Computed values

| Compound | Symmetry | Method | Calculated band gap [eV] | observed |
|---|---|---|---|---|
| Cu2PdSr | Pmmn | r2SCAN | 0.00 | - |
| C30H22Cl2N2O4Pt | P-1 | r²SCAN+rVV10 | 2.19 | - |
| Ca2TiSiO6 | Fm-3m | GW (G0W0 from r²SCAN) | 4.71 | - |
| CaCl8Np2 | C2/m | HSE06 | 3.49 | - |
| bismuth telluride (Bi2Te3) | Pnma | HSE06 | 0.93 | Bi2Te3 (R-3m): band gap 0.15 eV (300 K) |
| aluminum arsenite (AlAsO3) | R-3 | HSE06 | 5.11 | - |
| Cs2Rb3ReO6 | C2/m | HSE06 | 3.55 | - |
| B2Ba2MgS6 | C2/m | r2SCAN | 2.16 | - |